Computed values

According to HSE06, Y6Cu4AgAu (space group No. 139) has a DOS within ~0.4 eV of EF of 0.529 states/eV per atom.
At the r²SCAN level, Pt4Cu2Se3S3 (space group No. 156) shows a DOS within ~0.4 eV of EF of 0.301 states/eV per atom.